First-principles data

r2SCAN meta-GGA run on amorphous phase of In-Ga-Zn-O with 1:3:6 cation stoichiometry, O atom (bonded to 1 Ga and 3 Zn at 1.82 to 2.07 Å), defect-free, quenched sample 6 (remark: such values missed their lab check; a learned potential made the glass; the sign means little, as η is near 1) finished: ¹⁷O quadrupolar coupling constant C_Q = -2.03 MHz, asymmetry parameter of the nuclear quadrupole interaction = 0.98